Simulation summary

We ran PBE+D3 on the (010) surface of Hg6SeTe5 (space group Cm) (20.5 Å film) and found that its E_vac − E_CBM is 4.69 eV. When a (1 1 0) slab of zinc-blende Si0.5Ge0.5 (H-passivated thin film, t = 3.9 Å) is calculated with DFT (PBE), the E_vac − E_CBM is 2.81 eV. We ran revPBE on a 2D slab of 2H-tungsten telluride (1-layer slab) and found that its E_vac − E_CBM is 3.35 eV. We ran DFT (PBE) on a (1 0 0) slab of Ga3AsSb2 (space group I-4m2, No. 119) (film thickness 4.2 Å) and found that its E_vac − E_CBM is 4.01 eV. We ran DFT (r2SCAN) on a (1 0 0) slab of In2BAs3 (space group Imm2, No. 44) (film thickness 9.8 Å) and found that its E_vac − E_CBM is 4.05 eV. When a (1 1 0) slab of dipotassium triselenide (space group Cmc21, No. 36) (film thickness 6.0 Å) is calculated with DFT-LDA, the E_vac − E_CBM is 3.08 eV. When a (1 0 0) slab of InScO3 (space group C2/m, No. 12) (film thickness 11.5 Å) is calculated with LAK, the E_vac − E_CBM is 3.85 eV. We ran HSE06@PBE on a (11-20) slab of wurtzite boron nitride (film thickness 6.4 Å) and found that its E_vac − E_CBM is 2.29 eV. In the lab, BN (cubic, F-43m) shows an electron affinity of -0.3 eV. We ran r2SCAN+D3(BJ) on a 2D slab of BiSbSe3 (space group R3m, No. 160) (2-layer slab) (remark: doubtful) and found that its E_vac − E_CBM is 5.02 eV. When a sheet of 1T-HfS2 (space group P-3m1) (1 layer) is calculated with r2SCAN+D3(BJ), the E_vac − E_CBM is 5.04 eV. When a (0 1 0) slab of MgCd2S3 (space group Imm2, No. 44) (film thickness 18.4 Å) is calculated with DFT (PBEsol), the E_vac − E_CBM is 4.43 eV. When a sheet of beta-GaS (space group P63/mmc) (3 layers) is calculated with optB88-vdW, the E_vac − E_CBM is 3.96 eV. When a 2D slab of orthorhombic thallous fluoride (space group Pbcm, No. 57) (1-layer slab) is calculated with HSE06@PBE, the E_vac − E_CBM is 2.02 eV. When the (11-20) surface of InGaNAs (space group R3m) (7.2 Å film) is calculated with DFT (r2SCAN), the E_vac − E_CBM is 4.47 eV. We ran DFT (PBE) on a 2D slab of SnGePI and found that its E_vac − E_CBM is 4.04 eV. We ran DFT (r2SCAN) on a neutral O vacancy (site 3 of 4) in a sheet of W4S3O5 (36-atom cell) (remark: doubtful) and found that its E_vac − E_CBM is 4.34 eV.